DFT results

| crystal | symmetry | case | theory | remark | change in defect formation energy at -1.5% volumetric strain under hydrostatic deformation, charge state +1, Fermi level at the VBM [meV] | change in defect formation energy at +1.5% volumetric strain under hydrostatic deformation, charge state +1, Fermi level at the VBM [meV] | E_form(ε_biax = +2%) − E_form(ε_biax = 0), (001) plane, q = +1, EF = EV [meV] | change in defect formation energy at -1% strain under uniaxial stress along [100], charge state +1, Fermi level at the VBM [meV] | change in defect formation energy at +1% strain under uniaxial stress along [100], charge state +1, Fermi level at the VBM [meV] |
|---|---|---|---|---|---|---|---|---|---|
| HfO2 | Pca21 | Si on Hf's site next to Ta on Hf's site, in its lowest form at each charge | HSE06 | not checked against measurements | -69 | 33 | -258 | 88 | -109 |